Simulation summary

| compound | space group | theory | formation enthalpy [eV/atom] |
|---|---|---|---|
| trigonal Li$_{3}$LaBi$_{2}$ | P-3m1 | DFT-HSE06 | -0.89 |